DFT results

When the In self-interstitial in tetragonal In2Te3 (space group I4_1md) (in the growth that favours it most) is calculated with r2SCAN+rVV10 with HSE06 band edges (remark: further charges may be stable), the formation energy with Fermi level at valence band top (charge +3) is 0.45 eV, the formation energy with Fermi level at valence band top (charge +2) is 0.32 eV, the formation energy with Fermi level at valence band top (charge +1) is 0.31 eV and the formation energy with Fermi level at valence band top (charge 0) is 2.16 eV.

We ran r2SCAN+rVV10 on a tetragonal ordered CdTe0.2S0.8(1110) slab (space group I-4m2) (outermost layer Cd5TeS4, subsurface Cd5TeS4) and found that its outer atoms move out from slab middle (S) is 0.09 Å and its outer atoms move out from slab middle (Te) is 0.42 Å.

When Cd on the Cu site in stannite Cu2CdSnS4 (in the growth that favours it most) is calculated with r2SCAN with HSE06 band edges, the formation energy with Fermi level at valence band top (charge +1) is -0.20 eV and the formation energy with Fermi level at valence band top (charge 0) is 0.85 eV.

When a tetragonal BaMnBiF(101) slab (space group P4/nmm) (outermost layer Ba, subsurface MnF, from the bulk band edges) is calculated with DFT-HSE06, the ionization potential is 2.85 eV.

We ran DFT-HSE06 on a vacancy on the Al sublattice in tetragonal ordered In0.5Al0.5N (space group I-42d) and found that its transition level above valence band (+3/+2) is 0.86 eV, its transition level below conduction band (+3/+2) is 1.68 eV, its transition level above valence band (+2/+1) is 1.38 eV, its transition level below conduction band (+2/+1) is 1.15 eV, its transition level above valence band (+1/0) is 1.81 eV and its transition level below conduction band (+1/0) is 0.73 eV.

We ran DFT-r2SCAN on dilute substitutional C on the Si site in cubic NiSi2 (space group Fm-3m) (remark: with a chemical potential of -0.1 eV for the replaced atom) and found that its heat of solution from its element is 3.74 eV.

When a trigonal Cs3As5O9(11-20) slab (space group P31m) (outermost layer As, subsurface O, from the bulk band edges) is calculated with DFT-HSE06, the electron affinity is 1.92 eV.

When C on O's site in xenotime YPO4 (space group I41/amd) is calculated with r2SCAN with HSE06 band edges (remark: further charges may be stable), the transition level above valence band (+2/0) is 2.00 eV, the transition level below conduction band (+2/0) is 5.82 eV, the transition level above valence band (0/-1) is 4.14 eV, the transition level below conduction band (0/-1) is 3.68 eV, the transition level above valence band (-1/-2) is 5.24 eV and the transition level below conduction band (-1/-2) is 2.58 eV.

We ran DFT-HSE06 on substitutional Fe on the Al site in tetragonal Ca3Al2O6 (space group I4/mmm) and found that its transition level above valence band (+1/0) is 0.26 eV, its transition level below conduction band (+1/0) is 3.94 eV, its transition level above valence band (0/-1) is 2.71 eV, its transition level below conduction band (0/-1) is 1.50 eV, its transition level above valence band (-1/-2) is 3.77 eV and its transition level below conduction band (-1/-2) is 0.44 eV.

When substitutional Fe on the Li site in monoclinic Li4SeO5 (space group C2/c) (site 8f at 0.2 0.34 0.15) is calculated with r2SCAN with HSE06 band edges (remark: further charges may be stable), the unpaired electrons (charge +2) is 5, the unpaired electrons (charge +1) is 4 and the unpaired electrons (charge -1) is 4.

We ran DFT-r2SCAN on a neutral vacancy on the Ga sublattice in orthorhombic ScPdGa (space group Pnma) (Ga-rich) and found that its defect formation energy is 2.09 eV.

We ran r2SCAN+U on a double perovskite NiMnSc2O6(001) slab (outermost layer half a layer of Sc2O2, subsurface O) and found that its surface energy is 2.17 J/m².

We ran DFT-HSE06 on a configurationally random alloy of (Bi0.875As0.125)2S3 (space group Pnma) and found that its calculated band gap is 2.05 eV.

When substitutional Cu on the Zn site in orthorhombic Rb2ZnH4 (space group Pnma) is calculated with r2SCAN with HSE06 band edges, the transition level above valence band (+1/0) is 2.52 eV, the transition level below conduction band (+1/0) is 2.68 eV, the transition level above valence band (0/-1) is 2.77 eV and the transition level below conduction band (0/-1) is 2.42 eV.

When substitutional Nb on the Mo site in trigonal LiInMo3O8 (space group P3m1) is calculated with DFT-HSE06, the transition level above valence band (+1/0) is 0.84 eV, the transition level below conduction band (+1/0) is 1.84 eV, the transition level above valence band (0/-1) is 1.57 eV and the transition level below conduction band (0/-1) is 1.11 eV.

We ran DFT-r2SCAN on a defect pair of substitutional N on the Se site and a vacancy on the Se sublattice in 2H-WSe2 (space group P6_3/mmc) and found that its binding energy (positive if they attract) (N_Se(0) + v_Se(0) → N_Se–v_Se(0)) is 0.56 eV and its binding energy (positive if they attract) (N_Se(-1) + v_Se(0) → N_Se–v_Se(-1)) is 0.05 eV.